First-principles data

formula  symmetry  theory  field gradient Vzz (Cl) [×10²¹ V/m²]  field gradient's asymmetry (Cl)  quadrupole coupling size (Cl) [MHz]  highest NQR line (Cl) [MHz]
C6H9ClINO  #14  r²SCAN+rVV10  -1.55  0.23  3.07  1.55